Calculated properties

HSE06 predicts that Ge on Al's site next to a vacancy of Al in wurtzite AlN (space group P63mc) (charge -1, spin 1/2, about Cs symmetry, nucleus: N with 3 Al at 1.79 to 1.80 Å, 3.4 Å from the atom with the most spin, mean of 2 alike) has a ¹⁴N principal hyperfine coupling constant (smallest in magnitude) of 1.72 MHz, an intermediate-magnitude principal value of the ¹⁴N hyperfine tensor of 1.75 MHz, an A(¹⁴N) principal value (largest in magnitude) of 7.75 MHz and a core-polarization contribution to the ¹⁴N isotropic hyperfine coupling constant of -1.88 MHz.